| Formula | Space group | Functional | Hole effective mass along the a axis [m_e] | b-axis hole mass m$_{h}$,b [m_e] | Effective hole mass along the crystallographic c axis [m_e] |
|---|---|---|---|---|---|
| orthorhombic Cs$_{2}$NiRh$_{2}$Se$_{4}$ | Fmmm, orthorhombic | r²SCAN+rVV10 | 4.2 | 10 | 22 |